bilayer α-In2Se3-type Al2Te3 with both fourfold sides at the interface, sliding from AcBbA BcCaB to AcBbA CaAbC stacking, bottom-up stacking notation, uppercase anions
functional: optB86b-vdW
remark: not checked against measurements; sensitive to the choice of valence shells
shear domain wall energy γ_DW from the Frenkel-Kontorova model: 0.703 eV/nm
formation energy of a tensile domain wall within the FK model: 1.227 eV/nm
tensile domain wall thickness in the FK model: 7.07 nm